Calculated properties

the gas-phase reaction ZnMe2(py) → ZnMe2 + pyridine (py: pyridine) was studied in ωB97M(2)//PBE0-D3(BJ) (remark: not checked against measurements), where its bond dissociation enthalpy at 298 K equals 40.8 kJ/mol. the gas-phase reaction SnMe3(dmp) → SnMe3 + dmp (dmp: 3-dimethylaminopropyl) was studied in ωB97M-V//PBE0-D3(BJ) (remark: not checked against measurements), where its bond dissociation enthalpy at 298 K equals 288.6 kJ/mol, its Gibbs energy of reaction at 298 K and 1 bar equals 226 kJ/mol, its Gibbs energy of reaction at 500 K and 1 bar equals 183 kJ/mol and its Gibbs energy of reaction at 700 K and 1 bar equals 140 kJ/mol.